MACE-MPA-0 (machine-learned potential) run on GaAgSTe (I2_12_12_1, #24) (remark: without LO-TO splitting) finished: highest phonon wavenumber at q = 0 (without LO–TO splitting) = 287 1/cm
vdW-DF3-opt1 run on KHI2 (I4/mcm, #140), under biaxial strain of +1.5% in the (001) plane (remark: without LO-TO splitting) finished: highest phonon wavenumber at q = 0 (without LO–TO splitting) = 820 1/cm
GGA-PBEsol run on SrWS4 (I41/a) (remark: without LO-TO splitting) finished: highest phonon wavenumber at q = 0 (without LO–TO splitting) = 474 1/cm
GFN1-xTB (tight binding) run on In2Ga3BP6 (Pmm2) (remark: without LO-TO splitting) finished: highest phonon wavenumber at q = 0 (without LO–TO splitting) = 565 1/cm
GGA-PBEsol run on PdAgH3 (P6_3/mmc, #194) (remark: without LO-TO splitting) finished: highest phonon wavenumber at q = 0 (without LO–TO splitting) = 1402 1/cm
r²SCAN run on AuAgIn4 (P4/mmm) (remark: without LO-TO splitting) finished: highest phonon wavenumber at q = 0 (without LO–TO splitting) = 147 1/cm
GGA-PBEsol run on In2AuTi (P4/mmm, #123) (remark: without LO-TO splitting) finished: highest phonon wavenumber at q = 0 (without LO–TO splitting) = 227 1/cm
r2SCAN+D3(BJ) run on Se2S (C2, #5), under biaxial strain of +0.5% in the (010) plane (remark: doubtful: it relaxed to a cell whose proportions differ from the given one's by over 8%; without LO-TO splitting) finished: highest phonon wavenumber at q = 0 (without LO–TO splitting) = 334 1/cm
PET-OMat-S (machine-learned potential) run on CoCu2Ba2O2S2 (I4/mmm, #139) (remark: doubtful: it relaxed to a cell whose proportions differ from the given one's by over 8%; without LO-TO splitting) finished: highest phonon wavenumber at q = 0 (without LO–TO splitting) = 427 1/cm
Stillinger-Weber (force field) run on Cd3Zn2Se2Te3 (R3m), +1.5% biaxial strain in the (0001) plane, other dimensions held (remark: without LO-TO splitting) finished: highest phonon wavenumber at q = 0 (without LO–TO splitting) = 286 1/cm
GGA-PBEsol run on Ba4Nb2O9 (P63/m) (remark: without LO-TO splitting) finished: highest phonon wavenumber at q = 0 (without LO–TO splitting) = 779 1/cm
r²SCAN run on ordered Sn0.5Ge2.5C (Cmm2, #35) (remark: without LO-TO splitting) finished: highest phonon wavenumber at q = 0 (without LO–TO splitting) = 549 1/cm